First-principles data

PW91 gives Ge1 Ni2 Pt2 Si3 (Pm, #6) a density of states within about 0.2 eV of the Fermi level of 0.315 states/eV per atom.

DFT-PBE predicts that Co6 Nb1 Ta1 (P4/mmm, #123) (biaxially strained by -0.8% in the (001) plane) has a density of states within about 0.2 eV of the Fermi level of 0.931 states/eV per atom.

DFT (LDA) predicts that Co2 Fe3 Pd5 (C2/m, #12) (biaxially strained by -0.8% in the (100) plane) has a density of states within about 0.2 eV of the Fermi level of 0.987 states/eV per atom, a spin polarisation near the Fermi level of -71.08 % and a largest spin moment on one atom of 2.936 μB.

DFT (r2SCAN) gives titanium(III) oxide chloride (TiOCl) (Pmmn, #59) (biaxially strained by +3% in the (001) plane) a density of states within about 0.2 eV of the Fermi level of 0.528 states/eV per atom.